{"compound": "Bi2GeTe4", "space_group": "R-3m", "system": "element: Te, face: (1 1 0)", "method": "r2SCAN+D4", "energy of a vacancy of Te in a face [eV]": 0.65}
{"compound": "Sb4SiTe7", "space_group": "P-3m1", "method": "r2SCAN+D4", "energy of a vacancy of Te in a face [eV]": 0.50}